{"formula": "GaN", "sg": "P63mc", "case": "recoiling N atom, wurtzite structure, bonded to 4 Ga, 192-atom cell at 0 K, kicked along [0.19 0.81 -1 0.17], 14° from pointing at a bonded neighbour, on a line that passes 0.5 Å from the Ga atom 1.9 Å ahead, one trajectory after a recoil of 20.6 eV", "xc": "HSE06 on r2SCAN geometries", "remark": "not checked against measurements", "potential energy over the perfect crystal's (at the trajectory's highest frame) [eV]": 17.51}
{"formula": "GaInO4Zn", "sg": "R3m", "case": "Ce at the Zn position, ordered model, charge +2", "xc": "DFT-PBEsol", "remark": "its small supercell probably lowers the symmetry", "on-site force constant of Ce (softest direction) [eV/Å²]": 17.7, "on-site force constant of Ce (intermediate direction) [eV/Å²]": 17.9, "on-site force constant of Ce (stiffest direction) [eV/Å²]": 23.6}
{"formula": "ordered GeSe0.25S0.75", "sg": "P-1", "case": "Ti at the Ge position, an ordered alloy, on the 2i site with 3 S neighbours at a mean 2.44 Å, with chemical potentials relative to the elements of 0 eV for Ti and 0 eV for Ge", "xc": "r2SCAN+rVV10 with HSE06 band edges", "remark": "not checked against measurements", "formation energy with Fermi level at valence band top (charge +2) [eV]": -2.15, "formation energy with Fermi level at valence band top (charge +1) [eV]": -2.10, "formation energy with Fermi level at valence band top (charge 0) [eV]": -1.43, "formation energy with Fermi level at valence band top (charge -1) [eV]": -0.10, "formation energy with Fermi level at valence band top (charge -2) [eV]": 1.22, "formation energy with Fermi level in mid gap [eV]": -1.43}
{"formula": "OH-covered β-Ga2O3(010) (terminal hydroxyl density 5.8 nm⁻², bridging hydroxyl density 5.8 nm⁻²)", "case": "O atom (in C4H10GaO3; bonded to H and O; donating an H bond to O) of the adsorbed product of the step O-GaEt2* + O3 → O-GaEt(CH2CH2-OOOH)* (earlier: GaEt3 binds at O-H and loses Et as C2H6), coverage 0.73 per nm²", "xc": "r2SCAN+rVV10", "remark": "the product may have lower forms", "bond length O-H [Å]": 1.00, "bond length O-O [Å]": 1.41, "hydrogen-bond length from H to its acceptor (donated to O) [Å]": 1.66, "height above the adsorbate-free surface's top heavy atom [Å]": 1.4}